Simulation summary

reaction Pt(CH3)2(cod)* → Pt(CH2)(CH3)(cod)* + H* on Si-terminated PtSi(011) (axes b < a < c), cod: 1,5-cyclooctadiene / rev-vdW-DF2 (remark: this method puts whole depositions too far uphill) / reaction energy for separately adsorbed reactants and products -0.79 eV
amorphous Si3N4 with 4.3 NH2 and 4.3 NH per nm², N atom (bonded to 2 C and Zr; one of 2 alike) of intact adsorbed ZrCp(NMe2)3, coverage 0.86 per nm² / r²SCAN+rVV10 (remark: one small patch, and a learned potential made the glass; the surface is metastable, as it has a lower form; partly dissociated, with a bond stretched by over 18%; a bond of the surface opens) / N–C bond length 1.45 Å / N–Zr bond length 2.08 Å / vertical position with respect to the top non-H surface atom prior to adsorption 1.9 Å
BHF adsorbed on Rh(211) / rev-vdW-DF2 (remark: this method missed its lab check; some starts fell apart, so it may be short-lived) / formation energy taking BH₃(g), HF(g) and H₂(g) as reference states -2.44 eV
amorphous SiO₂ film surface with an areal OH density of 4.1/nm², reaction [CH3O3S]* + Ru(tmm)(CO)3 → [CH3O3S]Ru(tmm)(CO)2* + CO (Ru(tmm)(CO)3 = tricarbonyl(trimethylenemethane)ruthenium) at a full inhibitor layer of methanesulfonic acid (bound by MeSO3H + OH* → CH3SO3* + H2O; 3.4 per nm²), 1.45 nm² supercell, gas pressure 10 Pa / transition-state theory on optB88-vdW//r²SCAN+rVV10 (remark: not checked against measurements; from a constrained structure, not a true saddle; one patch of a glass that a learned potential made; the slab has a lower form; with estimated vibrations) / Arrhenius activation energy of the reaction from the adsorbed state at 250 °C 2.28 eV / log10 of the rate constant from the adsorbed state in s⁻¹ at 250 °C -10.1 / log10(k_−1/s⁻¹) for the reverse step at 250 °C 8.6 / log10 of the reaction probability per surface collision at 250 °C -20.7
Er-substituted polar orthorhombic HfO₂ with Er on 12.5% of cation sites and 3.12% of the O sites vacant to compensate it, σ = 0, single SQS configuration, Hf₂₈Er₄O₆₂ / HSE06 hybrid DFT / orientationally averaged static dielectric constant, clamped cell 21.6 / ε11^S (static, a = long axis) 18.7 / κ along b (static, fixed strain) 21.9 / static dielectric tensor component ε33 at fixed strain, with 3 along the polar axis c 24.4
a-InGaZnO₄ at a low density of 5.24 g/cm³, O atom (bonded to 1 In, 1 Ga and 1 Zn; 3.27 Å from the defect) at an O vacancy (charge +2; the missing O was bonded to 2 Ga and 1 Zn; nearest metals Ga at 2.2 Å, Zn at 2.3 Å, Ga at 2.6 Å, Zn at 3.0 Å and Ga at 3.3 Å) / HSE06 on r²SCAN geometries (remark: such values missed their lab check; a learned potential made the glass; the structure isn't a minimum in HSE06; includes a lasting rearrangement of the glass) / ¹⁷O C_Q 4.93 MHz
amorphous In-Zn oxide (In:Zn = 1:5), O atom (bonded to 2 In and 2 Zn at 1.97 to 2.25 Å), defect-free, quenched sample 2 / r²SCAN with semicore states (remark: such values missed their lab check; a learned potential made the glass) / ¹⁷O C_Q 1.61 MHz
interstitial O in a stack of orthorhombic Hf0.5Zr0.5O2 between TiN(111) electrodes with 5.6 more O per nm², in the electrode, 2.6 Å from interface 1, 6.3×10¹³ cm⁻² / LAK (remark: one site in one model; not checked against measurements) / E_f(EF,electrode) relative to molecular O₂ 1.47 eV